First-principles data

three-Ga-backed As dangling-bond trap near the HfO2-on-GaAs(110) interface, 1.2 Å into the GaAs from interface 2, the lower (110) face of GaAs against HfO2, total charge 0, reaction: among the atoms of As• + HCl, a step that breaks As-H, Hf-Cl and Hf-Cl and forms As-Cl, Hf-H and Hf-H / r²SCAN (remark: one path at one site in one model; a more direct path may be much lower; not checked against measurements) / apparent activation energy relative to the separated neutral dangling bond and gas-phase HCl: 1.66 eV
Si3≡Si• dangling bond near the Al2O3/Si(001) interface, 0.5 Å into the Si from interface 2, the lower (001) face of Si against Al2O3, total charge 0, reaction: among the atoms of Si• + HCl, a step that breaks O-H / r2SCAN+rVV10 (remark: one path at one site in one model; a more direct path may be much lower; more than one step, with one saddle converged; not checked against measurements) / apparent activation energy relative to the separated neutral dangling bond and gas-phase HCl: 0.34 eV